First-principles data

PBEsol+DMFT gives Sr3Fe2O4Cl2 in I4/mmm a highest long-lived on-site d-electron moment in the paramagnetic (PM) phase of 3.812 Bohr magnetons and an instantaneous d-shell moment (maximum over sites) of 3.850 Bohr magnetons.

PBEsol+DMFT predicts that a neutral Cu vacancy (site 3 of 3) in Pd4NiCu3 in P4/mmm (32-atom cell) has a highest long-lived on-site d-electron moment in the paramagnetic (PM) phase of 0.913 Bohr magnetons and an instantaneous d-shell moment (maximum over sites) of 1.060 Bohr magnetons.

PBEsol+DMFT gives the point defect Co_Cu in Hf2CuGa in Fm-3m (12.5% Co) a highest long-lived on-site d-electron moment in the paramagnetic (PM) phase of 1.582 Bohr magnetons and an instantaneous d-shell moment (maximum over sites) of 1.862 Bohr magnetons.

PBEsol+DMFT gives the point defect Ru_Al^{0} (next to 4 Al and 4 Ru) in TiRuAl2 in F-43m (32-atom cell) a highest long-lived on-site d-electron moment in the paramagnetic (PM) phase of 0.563 Bohr magnetons and an instantaneous d-shell moment (maximum over sites) of 1.623 Bohr magnetons.

PBEsol+DMFT predicts that the point defect Cr_Mn in Na2PbMnCl6 in R3 (1 in 4) has a highest long-lived on-site d-electron moment in the paramagnetic (PM) phase of 4.871 Bohr magnetons and an instantaneous d-shell moment (maximum over sites) of 4.884 Bohr magnetons.

PBEsol+DMFT gives the point defect Mn_Ti (8-fold site) in Ti5Ge3O in P6_3/mcm (1 in 20) a highest long-lived on-site d-electron moment in the paramagnetic (PM) phase of 0.975 Bohr magnetons and an instantaneous d-shell moment (maximum over sites) of 2.223 Bohr magnetons.

PBEsol+DMFT predicts that PtPdNi2 in R-3m has a highest long-lived on-site d-electron moment in the paramagnetic (PM) phase of 0.563 Bohr magnetons, an instantaneous d-shell moment (maximum over sites) of 1.056 Bohr magnetons and a quasiparticle mass enhancement 1/Z of 2.452.

PBEsol+DMFT predicts that the point defect Ge_Fe in strontium iron niobate (Sr2FeNbO6) in Fm-3m (1 in 4) has a highest long-lived on-site d-electron moment in the paramagnetic (PM) phase of 4.675 Bohr magnetons and an instantaneous d-shell moment (maximum over sites) of 4.706 Bohr magnetons.

PBEsol+DMFT gives P substituting for O in NbO in Pm-3m (16.7% P) a highest long-lived on-site d-electron moment in the paramagnetic (PM) phase of 0.158 Bohr magnetons and an instantaneous d-shell moment (maximum over sites) of 1.633 Bohr magnetons.

PBEsol+DMFT gives FeInGaSe4 in I-4 a highest long-lived on-site d-electron moment in the paramagnetic (PM) phase of 3.302 Bohr magnetons and an instantaneous d-shell moment (maximum over sites) of 3.378 Bohr magnetons.

PBEsol+DMFT predicts that a neutral S vacancy (next to 1 Al, 2 Cr and 1 Mn) in Mn2Cr3AlS8 in R-3m (28-atom cell) has a highest long-lived on-site d-electron moment in the paramagnetic (PM) phase of 4.867 Bohr magnetons and an instantaneous d-shell moment (maximum over sites) of 4.881 Bohr magnetons.

PBEsol+DMFT predicts that Al substituting for Mn (3-fold site) in Mn23C6 in Fm-3m (1 in 23) has a highest long-lived on-site d-electron moment in the paramagnetic (PM) phase of 0.873 Bohr magnetons and an instantaneous d-shell moment (maximum over sites) of 2.235 Bohr magnetons.

PBEsol+DMFT gives FeCuSb2Te2 in Pmc2_1 (remark: not the ground state) a highest long-lived on-site d-electron moment in the paramagnetic (PM) phase of 2.531 Bohr magnetons and an instantaneous d-shell moment (maximum over sites) of 2.680 Bohr magnetons.

PBEsol+DMFT gives the (110) surface of Zr2VN2 in C2/m (12.3 Å film) a highest long-lived on-site d-electron moment in the paramagnetic (PM) phase of 0.298 Bohr magnetons, an instantaneous d-shell moment (maximum over sites) of 1.793 Bohr magnetons and a quasiparticle mass enhancement 1/Z of 1.173.

PBEsol+DMFT gives HfTi3CrC5 in R3m a highest long-lived on-site d-electron moment in the paramagnetic (PM) phase of 0.737 Bohr magnetons and an instantaneous d-shell moment (maximum over sites) of 2.039 Bohr magnetons.

PBEsol+DMFT gives the (110) surface of MnFe2Ge in Fm-3m (7.9 Å film) a highest long-lived on-site d-electron moment in the paramagnetic (PM) phase of 3.192 Bohr magnetons and an instantaneous d-shell moment (maximum over sites) of 3.429 Bohr magnetons.

PBEsol+DMFT predicts that the (100) surface of MnFeAl in P4/nmm (4.2 Å film) has a highest long-lived on-site d-electron moment in the paramagnetic (PM) phase of 3.463 Bohr magnetons and an instantaneous d-shell moment (maximum over sites) of 3.626 Bohr magnetons.

PBEsol+DMFT gives N substituting for O (site 1 of 8) in Ti2TaNbO8 in Cm (1 in 32) a highest long-lived on-site d-electron moment in the paramagnetic (PM) phase of 0.434 Bohr magnetons and an instantaneous d-shell moment (maximum over sites) of 1.421 Bohr magnetons.

PBEsol+DMFT predicts that the (100) surface of FePtNi2 in I4/mmm (3.6 Å film) has a highest long-lived on-site d-electron moment in the paramagnetic (PM) phase of 2.884 Bohr magnetons and an instantaneous d-shell moment (maximum over sites) of 2.992 Bohr magnetons.

PBEsol+DMFT predicts that the point defect F_O (4-fold site) in KLaTi2O6 in C2/m (1 in 18) has a highest long-lived on-site d-electron moment in the paramagnetic (PM) phase of 0.876 Bohr magnetons and an instantaneous d-shell moment (maximum over sites) of 1.416 Bohr magnetons.

PBEsol+DMFT gives FeCo7Pt8 in C2/m a highest long-lived on-site d-electron moment in the paramagnetic (PM) phase of 2.728 Bohr magnetons and an instantaneous d-shell moment (maximum over sites) of 2.917 Bohr magnetons.

PBEsol+DMFT predicts that Fe3Co2Pt4 in C2/m has a highest long-lived on-site d-electron moment in the paramagnetic (PM) phase of 2.702 Bohr magnetons and an instantaneous d-shell moment (maximum over sites) of 2.894 Bohr magnetons.

PBEsol+DMFT predicts that NiAg8 in I4/mmm has a highest long-lived on-site d-electron moment in the paramagnetic (PM) phase of 0.481 Bohr magnetons and an instantaneous d-shell moment (maximum over sites) of 0.989 Bohr magnetons.

PBEsol+DMFT predicts that TiW2 in I4/mmm has a highest long-lived on-site d-electron moment in the paramagnetic (PM) phase of 0.095 Bohr magnetons, an instantaneous d-shell moment (maximum over sites) of 1.596 Bohr magnetons and a quasiparticle mass enhancement 1/Z of 1.046.